First-principles data

triclinic ordered Ga0.75Al0.25P0.875Sb0.125 (space group P1, #1), Mg_Al (next to 2 P and 2 Sb), 1 in 4 by DFT (r2SCAN) → calculated energy gap between occupied and unoccupied states 0.000 eV
cubic Ni4CeMg (space group F-43m, #216), Li_Mg, 1 in 8 by optPBE-vdW → calculated energy gap between occupied and unoccupied states 0.000 eV
trigonal ordered SnS0.8Se1.2 (space group P3m1, #156), Sb_Sn (site 4 of 5), 1 in 15 by HSE06+D3(BJ) → calculated energy gap between occupied and unoccupied states 0.000 eV
monoclinic Ba4GeTeI2 (space group P2/m, #10), neutral Ge_Te, 32-atom cell by HISS → calculated energy gap between occupied and unoccupied states 0.000 eV, total spin magnetic moment of the cell 2 μ_B, maximum local spin moment 0.435 μ_B